compound & space group & system & functional & remark & result \\
\hline
clean (0001) surface of β-Si$_{3}$N$_{4}$ & - & Al atom (bonded to 2 C and Cl, and to N of the surface) of intact adsorbed AlMe2Cl, 0.67 nm⁻² coverage & r2SCAN on r2SCAN+rVV10 geometries & the surface is metastable, as it has a lower form; at best metastable, as a reacted form is lower & Al Bader charge (ground state) 2.32 e; net Bader charge of the core-ionized aluminum atom, core-hole charge included 2.40 e; gain in QTAIM electron population of the adsorbate due to the core hole (exaggerates the charge transfer) 0.33 \\
clean C54-TiSi$_{2}$(001) surface & - & inhibitor layer of aniline (bound by aniline → C6H6N* + H*), simulation cell cross-section 1.57 nm² & RPBE//r2SCAN+rVV10 & r2SCAN+rVV10 missed its lab check on layers' densities and losses; the full layer is bonded otherwise than a lone molecule; the slab has a lower form & ΔE$_{rxn}$ per added molecule, 3.8 → 4.5 nm⁻² 1.05 eV; ΔE$_{rxn}$ per added molecule, 4.5 → 5.1 nm⁻² 1.96 eV \\
monoclinic HfO2 & P21/c & Sr on Hf's site, net spin 0 μB at charge 0 and 1 μB at charge -1, in a metastable form at charge 0 & HISS & one charge is never the lowest (negative U); such barriers missed their lab check, and real ones can be far lower & classical electron capture barrier at charge 0 from the configuration coordinate diagram 0.00 eV \\
3C-silicon carbide & - & $\mathrm{La_{Si}}$ center, μ$_{i}$ = μ$_{i}$(pure element) for every species & rev-vdW-DF2 with HSE06 band edges & not converged with the cell's size; not checked against measurements & formation energy for E$_{F}$ in the middle of the band gap 6.27 eV; lowest-formation-energy charge state at midgap 0.00 e \\
substitution of C$_{3}$H$_{6}$NO$_{2}$⁻ for H$_{2}$O in aqueous [Fe(H$_{2}$O)$_{6}$]³⁺ to form [Fe(C$_{3}$H$_{7}$NO$_{2}$)(OH)(H$_{2}$O)$_{4}$]²⁺ & - & ligand, in any protonation state: L-alaninate & PBE0-D3(BJ)/SMD//B3LYP-D4 with no outer waters & the same calculation in ωB97M-V/SMD missed its lab check; the method's mean absolute error on like measurements is 8.8 log units & base-10 logarithm of the binding constant K at 25 °C 25.2 \\
GaAs & F-43m & Tl on Ga's site at the intrinsic stacking fault on (111), charge 0 & r2SCAN (VASP) & - & ΔV$_{rel}$ at a site remote from the fault plane 13.1 Å³ \\
Σ11 (332)[1-10] symmetric tilt grain boundary in L12 Al3Sc & - & - & r2SCAN & not checked against measurements; a lower structure may exist; may depend on the cell's size & separation energy 2.03 J m⁻² \\
cyclo[C(CH)CHCHCHCH]* + O* → cyclo[C(C)CHCHCHCH]* + OH* on Ru(0001) & - & - & r2SCAN+rVV10//rev-vdW-DF2 & not checked against measurements & reaction energy E$_{rxn}$, non-interacting separate adsorbates 0.49 eV \\
an extra Al atom in amorphous Si2N2O & - & charge 0, mean over cells' lowest sites & r2SCAN+rVV10 on r2SCAN geometries & not checked against measurements; a learned potential made the glass; charge or spin leaves the guest in some cells; the guest binds to a flaw of the glass in some cells; the glass settled further in some cells & solution energy relative to bulk Al -0.07 eV; incorporation energy relative to an isolated Al atom -3.81 eV \\
reaction Mo((CH3)3CN)2Cl2(g) + chd(g) → Mo(s) + C6H6(g) + 2 CH3C(CH3)NH(g) + C2H4(g) + 2 HCl(g) & - & chd: 1,3-cyclohexadiene & r2SCAN+rVV10//rev-vdW-DF2 & this method missed its lab check, putting depositions too far uphill & ΔE$_{elec}$ of reaction 3.31 eV; ΔG at 200 °C with each gas at 1 bar 0.02 eV; ΔG at 300 °C with each gas at 1 bar -0.59 eV; ΔG at 400 °C with each gas at 1 bar -1.19 eV \\
ICl + Cl⁺ + 2e⁻ channel in the electron ionization of gas-phase ICl$_{2}$ & - & - & CCSD(T)//ωB97X-D3(BJ) & not checked against measurements & E$_{th}$ (thermochemical, 0 K) 13.68 eV \\
bare (110) surface of rutile TiO$_{2}$ & - & etch step CCl4(g) → CCl2 (on 1 O) + 2 Cl (each on 1 Ti) (CCl4 breaking its C-Cl bond), 1.15 nm^2 surface supercell & r2SCAN+rVV10 & sensitive to the slab's thickness; the saddle may be that of another motion & Bader charge of the reacting Ti at the TS 2.34 e; Bader charge of the reacting O at the TS -1.10 e; Bader charge of the reacting C at the TS 0.51 e; Bader charge of the reacting Cl at the TS -0.63 e \\
pair of neutral Na and Co atoms in vacuum & - & lowest-energy state found, with respect to the isolated atoms & scalar-relativistic r2SCAN & not checked against measurements; r2SCAN's free Co atom has a configuration that isn't the lowest in CCSD(T) & interatomic potential at 1.4 Å 7.426 eV; interatomic potential at 1.5 Å 4.629 eV; interatomic potential at 1.6 Å 2.805 eV; interatomic potential at 1.8 Å 0.692 eV; interatomic potential at 2 Å -0.399 eV; interatomic potential at 2.2 Å -0.964 eV \\
Rh(111) with adsorbed N$_{2}$O & - & - & rev-vdW-DF2 & - & minimum bond length from adsorbed-species nitrogen to surface rhodium 1.99 Å; nitrogen–nitrogen bond length in the adsorbate 1.36 Å; d(N–O) in the adsorbate 1.21 Å \\
monoclinic ordered Hf$_{0.5}$Zr$_{0.5}$O$_{2}$ & Pc & $\mathrm{v_{Zr}}$ center, polar orthorhombic phase, Hf and Zr in alternate (001) planes, charge -3, spin 1/2, about C1 symmetry, nucleus: Zr with 7 O at 2.01 to 2.28 Å, 2.13 Å from the atom with the most spin & r2SCAN on HSE06 geometries & this charge is never the stable one; the isotropic part lacks core polarization; in a test radical the isotropic part was over 25% off the all-electron value & axial hyperfine parameter b of ⁹¹Zr (defined by A∥ = a + 2b) -1.35 MHz \\
monoclinic InGaZnO$_{4}$ (IGZO) & P2/m & $\mathrm{Cr_{Ga}}$ center, Ga and Zn ordered in rows, charge +1, spin 1, about Cs symmetry, nucleus: O with 1 Cr at 1.81 Å, 1 Ga at 1.95 Å and 1 Zn at 2.06 Å, 1.81 Å from the atom with the most spin, mean of 2 alike & r2SCAN on HSE06 geometries & in a test radical the isotropic part was over 25% off the all-electron value & ¹⁷O A$_{iso}$ -0.15 MHz; anisotropic ¹⁷O hyperfine coupling constant b (A∥ = a + 2b) -5.35 MHz \\
zircon-type ZrSiO$_{4}$ & - & $\mathrm{v_{O}}$ center, charge -1, spin 1/2, about Cs symmetry, nucleus: O with 1 Si at 1.61 Å and 2 Zr at 2.21 to 2.26 Å, 2.26 Å from the atom with the most spin & DD-PBE0 on HSE06 geometries & - & ¹⁷O A$_{iso}$ 4.07 MHz; anisotropic ¹⁷O hyperfine coupling constant b (A∥ = a + 2b) -1.12 MHz; Voronoi atomic spin population ρ 0.024 electrons \\
aqueous equilibrium [Y(H2O)8]³⁺ + C2H4O7P2⁴⁻ ⇌ [Y(C2H5O7P2)(OH)(H2O)6]⁻ + H2O & - & ligand, in any protonation state: 1-hydroxyethane-1,1-diphosphonate & r2SCAN-D4/SMD//B3LYP-D4 with 12 explicit outer waters & the same calculation in ωB97M-V/SMD missed its lab check; the method's mean absolute error on like measurements is 1.9 log units & base-10 logarithm of the binding constant K at 25 °C 15.4 \\
orthorhombic ZrSi (zirconium monosilicide) & Cmcm & 0.2 atomic percent excess zirconium & PBEsol + dilute-defect thermodynamics & the same calculation in r2SCAN missed its lab check on diffusion in compounds; a lower path may exist & apparent activation energy for diffusion parallel to c by the Zr vacancy mechanism at 300 °C, formation and migration energies combined 7.76 eV; Arrhenius activation energy of D$_{c}$ for the Si antisite-vacancy pair at 300 °C, including defect formation and migration 13.76 eV; effective diffusion activation energy, interstitial Zr, c direction, 300 °C, including formation and migration contributions 7.19 eV \\
A-lanthana & - & $\mathrm{v_{La}}$–$\mathrm{v_{O}}$, charge -2, spin 1/2, on the O site with 4 La at a mean 2.39 Å, about Cs symmetry, nucleus: La with 6 O at 2.31 to 2.83 Å, with the most spin & DD-PBE0 on HSE06 geometries & - & Voronoi atomic spin population ρ 0.216 electrons \\
tetragonal CuAl$_{2}$ (copper dialuminide) & I4/mcm & He trapped at a vacancy of Al, He next to 9 Al and 4 Cu, including the vacancy's formation, He taken from He gas, removed Al referred to the pure element & PBEsol on rescaled r2SCAN geometries & not checked against measurements & solution energy without ZPE correction 2.32 eV; zero-point-corrected dissolution energy (zero-point term from r²SCAN) 2.39 eV \\
surface dissociation step SiHF$_{2}$* + * → SiF$_{2}$* + H* on Co/Si-terminated CoSi$_{2}$(110) & - & - & harmonic transition-state theory on RPBE//rev-vdW-DF2 & - & log10 of the forward rate constant in s⁻¹ at 200 °C 12.5; log10 of the forward rate constant in s⁻¹ at 300 °C 12.6; log10 of the forward rate constant in s⁻¹ at 400 °C 12.8; log10 of the backward rate constant in site⁻¹ s⁻¹ at 300 °C and unit coverages 13.0 \\
gaseous PhOMe⁺ & - & doublet, cation of: anisole & ωB97X-D3(BJ) & - & shortest C–H bond length 1.091 Å; greatest internuclear distance among the carbon–hydrogen bonds 1.099 Å; shortest C–O bond length 1.299 Å; greatest internuclear distance among the carbon–oxygen bonds 1.452 Å; shortest C–C bond length 1.371 Å; length of the longest carbon–carbon bond 1.444 Å \\
amorphous mixed oxide of indium, gallium and zinc in the atomic proportions 1:4:1 & - & O atom (bonded to 1 In and 2 Ga; 2.69 Å from the defect) at interstitial H (charge -1; as a hydroxyl; nearest metals Ga at 2.4 Å, In at 2.4 Å, Ga at 2.6 Å, Ga at 2.7 Å and Ga at 3.3 Å) & r2SCAN & such values missed their lab check; a learned potential made the glass; metals trap two of the electrons, and in HSE06 such forms are almost never as stable as charge +1; includes a lasting rearrangement of the glass & ¹⁷O quadrupole coupling constant (C_Q) -2.86 MHz; electric field gradient asymmetry parameter 0.68 \\
near-interface oxygen vacancy in a-Al$_{2}$O$_{3}$/a-InGaZn$_{4}$O$_{7}$ & - & 2.1 Å into the amorphous Al2O3 from interface 2, total charge +2, reaction: H in the O vacancy + H on a nearby anion → the vacancy + H2 & HSE06 & one path at one site in one model; not checked against measurements & forward activation energy 1.42 eV \\
gas-phase reaction Ru(C2H5)Cp(CO)2 + SiH(OSiH3)3 → RuHCp(CO)2 + Si(OSiH3)3(CH2CH3) & - & second reactant: a molecular model of a hydride; surface modeled: silica & r2SCAN-D4//ωB97X-D3(BJ) & not checked against measurements; DFT didn't confirm the whole path; part of the path wasn't followed, so the barrier may be higher & activation enthalpy ΔH‡ at 298 K relative to separated reactants (singlet pathway) 162.9 kJ/mol \\
interstitial Ca in amorphous BN with sp²-hybridized bonding & - & E$_{F}$ = E$_{g}$/2 above the VBM & PBEsol on r2SCAN geometries & not checked against measurements; the glass is a bond-switching model; no lower charge was tried; the guest binds to a flaw of the glass in some cells & stable charge state q 0.00 e \\
cubic ZrN (zirconium mononitride) & Fm$\bar{3}$m & $\mathrm{Na_{i}}$ center & r2SCAN & - & Bader charge on Na 0.73 e; Na magnetic moment 0.0 Bohr magnetons; relaxation volume ΔV$_{rel}$ 16.2 Å³; nearest Na–N separation 2.08 Å; nearest Na–Zr separation 2.33 Å \\
Si$_{2}$H$_{6}$ adsorbed on hydroxylated bixbyite Y$_{2}$O$_{3}$(111) with 3.1 × 10¹⁴ bridging OH per cm² & - & associative (non-dissociative) adsorption at 0.52 nm⁻² & HSE06-D3//r2SCAN+rVV10 & not checked against measurements & adsorption energy, defined as E(adsorbate/surface) − E(surface) − E(free adsorbate) -1.45 eV \\
gas-phase reaction Mo(iPr-amd)3 + H2 → MoH(iPr-amd)2 + HiPr-amd & - & iPr-amd: N,N'-diisopropylacetamidinato & PBE0-D3(BJ) & - & magnitude of the imaginary frequency at the transition state 223 1/cm; r$_{TS}$(H-H, breaking) 0.770 Å; internuclear distance of the partially broken Mo-N bond in the activated complex 2.878 Å; N···H separation in the TS structure for the nascent bond 2.055 Å; Mo···H separation in the TS structure for the nascent bond 2.244 Å \\
H-covered Si(001)-(2×1) with one P atom as the other half of the first atom's dimer & - & reaction H* + H* → H2(g) (recombinative desorption) at neighbouring atoms of two dimers in one row (Si-H and Si-H), P with no H attached, in-plane cell area 2.36 nm2 & rev-vdW-DF2//r2SCAN+rVV10 & r2SCAN+rVV10 missed its lab check on barriers & ΔE‡ 2.09 eV; reverse activation barrier measured from the adsorbed final state -0.09 eV; overall kinetic barrier for reaction and desorption (largest cumulative climb between any state and a later one) 2.25 eV \\
Al,Y-codoped polar orthorhombic (Pca2_1) Hf$_{0.5}$Zr$_{0.5}$O$_{2}$ with Al on 6.25% and Y on 6.25% of the cation sites and compensating vacancies on 3.12% of the O sites & - & cell and ions relaxed to zero stress, single Hf$_{14}$Zr$_{14}$Al$_{2}$Y$_{2}$O$_{62}$ SQS cell & LDA & - & direction-averaged clamped-strain static permittivity 27.4; clamped static relative permittivity along a (long axis) 21.4; static dielectric tensor component ε$_{22}$ at constant strain 26.5; static relative permittivity ε$_{r}$ along the polar c-axis at constant strain 34.2 \\